Simulation summary

[PBEsol] La3AuS6 (P-1) (remark: doubtful): hole effective mass (harmonic mean over directions) = 0.927 m_e
[TM] MgAl2Se3S (Cm) (remark: doubtful): hole effective mass (harmonic mean over directions) = 0.755 m_e